Simulation summary

r2SCAN+rVV10 gives the (010) surface of InAl2AsSb2 in Imm2 (12.9 Å film) an ionization energy of 5.16 eV.